Computed values

* Li1 S1 Sb1 Se1 (Pm), [001]–[010] shear strain: +3%: DFT (LDA) computed band-gap energy 0.0 eV
* Ag2 K1 O4 Rb1 (Amm2), under an applied pressure of 2.5 GPa: DFT-PBEsol computed band-gap energy 1.0 eV
* Cu1 In1 Ni1 Pd1 (I-4m2): optB88-vdW computed band-gap energy 0.0 eV
* Ba1 Co1 Fe1 P2 (I-4m2): DFT-HSE06 computed band-gap energy 0.0 eV